DFT results

Within GGA-PBE, YAgGe (yttrium silver germanide) (space group P-62m) is found to have a formation energy of -0.7 eV/atom.